First-principles data

HSEsol run on Ag2 Co2 Cu1 Ni1 (C2/m) finished: magnetic moment per atom = 0.80 Bohr magnetons per atom
PBEsol+DMFT run on As1 Co1 Pd1 (P4/nmm), using the CoCuAs cell parameters finished: largest persistent d-electron local moment in the paramagnet = 0.072 μ_B, highest instantaneous on-site magnetic moment of the d electrons = 1.369 μ_B, quasiparticle mass renormalisation = 1.229
PET-OMat-S (machine-learned potential) run on In1 La1 Zn2 (Cmcm) (remark: without LO-TO splitting) finished: highest phonon wavenumber at q = 0 (without LO–TO splitting) = 181 1/cm
r²SCAN run on Al5 P4 Sb1 (R3m) finished: formation enthalpy = -0.59 eV per atom
MACE-MPA-0 (machine-learned potential) run on Al2 Fe5 V1 (R-3m) finished: wavenumber of the lowest-lying optical phonon at the Brillouin zone centre (negative if imaginary) = 160.6 1/cm
DSH run on Ba5SrTi4O14 (Amm2), +1% uniaxial strain along [001] finished: calculated minimum vertical band gap = 4.448 eV
WC run on BaZn2Bi2 (I4/mmm), +1% uniaxial strain along [110] finished: DOS near E_F (about ±0.2 eV) = 0.269 states/eV per atom
rev-vdW-DF2 run on Cl2 Sr1 (P63/mmc) finished: formation enthalpy = -2.57 eV per atom; vs experiment: Cl2 Sr1 (Fm-3m): formation enthalpy -828.4 kJ/mol, or -2.862 eV/atom (298 K)
HSE06 run on NbCu3Al (Cmcm), -0.75% uniaxial strain along [001] finished: calculated VBM–CBM gap = 0.00 eV
AM05 run on Co1 Cu1 Pd1 Pt1 (P4mm), spin-parallel state finished: DOS near E_F (about ±0.4 eV) = 0.882 states/eV per atom, spin polarization P close to the Fermi level = -49.27 %, largest atomic spin magnetic moment = 1.924 μ_B
HSE06+D3(BJ) run on C10H4Cl5NO2S (P-1), uniaxial strain ε = -3% along [001] finished: effective mass of electrons = 3.84 m_0
PET-MAD-S 1.6 (machine-learned potential) run on B3 V1 (R-3m), uniaxial strain ε = -1.6% along [1-100] finished: cell volume per atom = 7.7 Å³ per atom
PBEsol run on Ca1 Cu1 O2 (P21/m) finished: cell volume per atom = 12.3 Å³ per atom
HSE06 run on fluorite-type NpH2, +1.6% equibiaxial strain in (001) (remark: not the ground state) finished: DOS near E_F (about ±0.2 eV) = 0.382 states/eV per atom, spin polarization P close to the Fermi level = 48.72 %, largest atomic spin magnetic moment = 2.919 μ_B
HSE06 run on Co1 Ta1 (R-3m) finished: calculated VBM–CBM gap = 0.00 eV
PBEsol run on Cs1 F6 Sn1 Tl1 (P312) finished: calculated minimum vertical band gap = 4.551 eV